First-principles data

[r2SCAN] Ti2Ni (I4/mmm, no. 139), (110) surface plane, 12.6 Å thick layer: surface energy = 2.11 J/m2
[PET-MAD-S 1.6 (machine-learned potential)] chalcopyrite ZnSnAs2 (I-42d): compression modulus = 58 GPa
[HSEsol] Au2Ag3, (100) film, about 10 Å thick, with Cu for the outermost Ag (remark: doubtful): DOS near E_F (about ±0.2 eV) = 0.223 states/eV per atom
[r2SCAN] Fe7Ga3 (C2/m), (110) surface, 10.5 Å film: WF = 4.28 eV
[SevenNet-0 (machine-learned potential)] La3GaC (C2/m, no. 12) (remark: doubtful: it relaxed to a cell whose proportions differ from the given one's by over 8%): volume per atom = 27.6 Å^3/atom
[vdW-DF2] Sc3RuCo2Sn3 (P-62m, no. 189), (10-10) surface plane, 12.8 Å thick layer: theoretical bandgap = 0.00 eV
[r2SCAN] AcZnPO (P4/nmm, no. 129), Si incorporated on the P sublattice (SiP), substitution level 1/8: substitution energy = 2.08 eV
[HSE06] RbScS2, (11-20) surface slab, ca. 10 Å thick, outermost rubidium exchanged for sodium: E_vac − E_CBM = 2.83 eV
[HSE06] CaPdAu (C2/m, no. 12), neutral vacancy on the Ca sublattice (VCa), vs. pure elements, 36 atoms/cell (remark: doubtful: it includes the strain energy of another functional's geometry): energy of formation = 1.31 eV
[r2SCAN] HfW2Fe9 (R-3m, no. 166), neutral vacancy on the W sublattice (VW), supercell of 36 atoms: average outward displacement of the defect's nearest neighbors = -0.003 Å, greatest distance moved by any host atom = 0.117 Å
[PBEsol] BaSr2O (Fd-3m), neutral O interstitial, 32-atom cell, from the pure elements (remark: doubtful): energy of formation = -5.17 eV
[LDA] La2Pt4CuSi3 (C222, no. 21), neutral vacancy on the La sublattice (VLa), supercell of 40 atoms: DOS near E_F (about ±0.4 eV) = 0.564 states/eV per atom
[LDA] Fe2AlSi (P4/mmm, no. 123), (110) surface plane, 11.8 Å thick layer: WF = 4.93 eV
[sX-LDA] LuScV2O8 (I-4, no. 82): theoretical bandgap = 4.15 eV
[HSE06] Ir3Rh, (111) surface slab, thickness ≈ 9 Å: WF = 5.47 eV
[MS-B86bl] BaSr3Pd (Pm-3m, no. 221): DOS near E_F (about ±0.4 eV) = 0.836 states/eV per atom